Formula; Space group; System; Theory; Total spin magnetic moment of the cell [Bohr magnetons]; Largest on-site spin moment [Bohr magnetons]
Ca₃Al₂O₆ (tricalcium aluminate); No. 139; phosphorus replacing oxygen (next to 1 Al), 1 of 30 replaced; DFT-LDA; 1.002; 0.299